DFT results

G₀W₀@HSE06 with spin-orbit coupling run on CdZnSnSb2Se [P3m1], start: HSE06 finished: margin of the class by G0W0 = 0.22 eV, inversion energy by G0W0 (negative if inverted) = -0.22 eV, lasting inversion energy by G0W0 = -0.22 eV
G₀W₀@HSE06 with spin-orbit coupling run on CaPtTe [F-43m], start: HSE06 finished: margin of the class by G0W0 = 0.47 eV, inversion energy by G0W0 (negative if inverted) = -0.88 eV, lasting inversion energy by G0W0 = -0.47 eV